{"compound": "LaCr₆S₈", "space_group": "R-3, no. 148", "system": "phosphorus substitutional on sulfur (P(S)) (3-fold site), 1-in-16 replacement", "method": "PET-MAD-S 1.6 (machine-learned potential)", "energy of substitution [eV]": 1.70}
{"compound": "CdI2-type zirconium(IV) telluride", "system": "scandium substitutional on zirconium (Sc(Zr)), 1-in-9 replacement", "method": "HSE06+D3(BJ)", "remark": "doubtful: it includes the strain energy of another functional's geometry", "energy of substitution [eV]": -0.40}